Calculated properties

formula & space group & system & method & energy relative to the unstrained structure [meV per atom] & mean in-plane stress σ∥ (positive = tensile) [GPa] \\
\hline
NiFeMn2 & P2/m, No. 10 & -0.8% (001) biaxial strain & MEAM (force field) & 1.328 & -2.263 \\